First-principles data

## one Na atom on free-standing monolayer 1H-MoS2 with a vacancy of one Mo and three of its S neighbours (cut from the upper face)
RPBE on r²SCAN+rVV10 geometries results
remark: not checked against measurements
top-to-bottom penetration barrier (E<sub>b</sub>) from the as-landed adsorbed state: 1.72 eV
crossing barrier from the lower face to the upper face, with the landed adatom as initial state: 1.73 eV

## single cadmium atom on free-standing graphene with a four-atom vacancy centred on one C with its three neighbours, its 6 edge atoms each bonded to one H
rev-vdW-DF2 on r²SCAN+rVV10 geometries results
remark: the same calculation in r2SCAN+rVV10 missed its lab check
E<sub>bind</sub> at the most favourable binding site, free-atom reference, positive when bound: 0.17 eV
transition-state energy relative to the isolated atom, for passage through the sheet: 2.34 eV
energy at the most stable site relative to an adatom on the pristine sheet: -0.03 eV
ΔE<sub>TS</sub> for passing through the sheet (ref. adatom on pristine sheet): 2.48 eV

## pristine RuAl (110) facet, surface Ru atom (bonded to 6 Al and 4 Ru, and to Si of the adsorbate; 0.1 Å above the adsorbate-free surface's top heavy atom) beside reacted SiH2 (split into SiH (on Ru) and H (on Ru)), areal coverage of 1.00 per square nanometer
PBEsol ΔSCF on r²SCAN+rVV10 geometries results
remark: its lab check passed, but had no case like this; its calibration, in a metal, may not carry over; other products may be lower
ruthenium 3d5/2 electron binding energy below the Fermi level after calibration against a single experimental peak: 278.87 eV

## F-43m GaAs containing 6.9×10²⁰ cm⁻³ of Si_As defects (3.12% of As sites), without spin-orbit coupling, periodic arrangement of neutral dopant atoms, undoped bulk r2SCAN cell dimensions
HSE06 on r²SCAN geometries results
remark: this method missed its lab check
theoretical doping-induced band gap change between the host-like band edges: -0.035 eV

## amorphous In-Ga-Zn-O (In:Ga:Zn = 3:1:1), O atom (bonded to 1 In, 1 Ga and 1 Zn; 2.44 Å from the defect) at an O vacancy (charge +2; the missing O was bonded to 2 In, 1 Ga and 1 Zn; nearest metals Zn at 2.1 Å, In at 2.4 Å, Ga at 2.5 Å, In at 2.7 Å and Zn at 3.3 Å)
LAK on r²SCAN geometries results
remark: such values missed their lab check; a learned potential made the glass; includes a lasting rearrangement of the glass
NQCC C_Q for ¹⁷O: 4.35 MHz

## GaN, Ga vacancy defect (Vac<sub>Ga</sub>), M<sub>tot</sub> = 0 μ_B at q = +1, M<sub>tot</sub> = 1 μ_B at q = 0, metastable state at q = 0
DD-r²SCAN results
remark: the spin is unsure; may be a broken-symmetry spin state; such values missed their lab check
spectral width of the emission at T = 0 K (e⁻ capture, initial q = +1): 0.32 eV

## OH-covered monoclinic HfO<sub>2</sub>(-111) (2.3 terminal OH nm⁻², 2.3 bridging OH nm⁻²), band of the Hf-O stretch of OH bonded to two Hf (mixed with the skeletal bend at Hf bonded to three Cl and three O; one mode per cell) at the reacting site before the step O-HfCl3* + H2O → O-HfCl2(OH)* + HCl (earlier: HfCl4 binds at O-H and loses Cl as HCl), computational cell 1.3 nm² in area
r²SCAN+rVV10 results
remark: such values missed their lab check in r2SCAN+rVV10; less sure, as it couples to atoms that were held
ω<sub>harm</sub>: 438 cm^-1
harmonic vibrational frequency upon H-to-D isotopic substitution: 423 cm^-1

## α-cristobalite SiO2(101) with 4.9 single silanols per nm², C atom (in C12H16HfN; bonded to H, 2 C and Hf; one of 8 alike) of the adsorbed product of the step O-Hf(MeCp)2(OMe)* + NH3 → O-Hf(MeCp)2(NH2)* + MeOH (earlier: Hf(MeCp)2Me(OMe) binds at O-H and loses Me as CH4), coverage 0.61 per nm²
PBEsol ΔSCF on r²SCAN+rVV10 geometries results
remark: its lab check passed, but had no case like this; the product may have lower forms
E<sub>B</sub>(C 1s) (adsorbate-free surface E<sub>vac</sub> = 0, calibrated to one experimental line): 290.20 eV

## gas-phase reaction Ir(acac)(chd) + NH3 → Ir(NH2)(chd) + Hacac, acac: acetylacetonato, chd: 1,3-cyclohexadiene
r²SCAN-D4//PBE0-D3(BJ) results
remark: not checked against measurements
ΔH<sub>rxn</sub> at 298 K: 99.5 kJ/mol

## Cr substituting for Mo adjacent to V_Se in free-standing monolayer 2H-MoSe<sub>2</sub>
r²SCAN+rVV10+SOC results
remark: such values missed their lab check
(-1/-2) level relative to the valence band maximum: 2.02 eV
(-1/-2) level's depth below the conduction band minimum: -0.56 eV
ε(-1/-2) − E<sub>vac</sub>: -3.46 eV

## hydroxylated wurtzite ZnO(0001), with 5.6 bridging OH per nm², etch step *Zn + *OH + HCl(g) → *Zn-Cl + H2O(g) (HCl turning OH into H2O), 1.08 nm² cell
RPBE//r²SCAN+rVV10 results
remark: not checked against measurements; no saddle was found; the polar slab has an unscreened field
overall barrier including desorption (largest rise from any state to a later one): 0.65 eV

## amorphous In-Ga-Zn-O (In:Ga:Zn = 4:1:1), In atom (bonded to 5 O; 2.41 Å from the defect) at interstitial H (charge -1; as a hydroxyl; nearest metals Zn at 2.2 Å, In at 2.4 Å, In at 2.6 Å, Ga at 2.7 Å and Zn at 3.2 Å)
DFT-r2SCAN results
remark: such values missed their lab check, which had only other elements; a learned potential made the glass; the structure isn't a minimum in HSE06; metals trap two of the electrons, and in HSE06 such forms are almost never as stable as charge +1; includes a lasting rearrangement of the glass
¹¹⁵In quadrupole coupling C_Q (eQV_zz/h): 175 MHz
η<sub>Q</sub>: 0.79